DFT results

h-BN (space group P63/mmc), Be on B's site next to C on B's site, at the measured lattice, charge 0 by r²SCAN (remark: such values missed their lab check, which had only other elements) → B 1s BE(defective) − BE(pristine), initial state only, single atom, higher-valued of 2 kinds of site at 3.8 Å from the defect centre 0.55 eV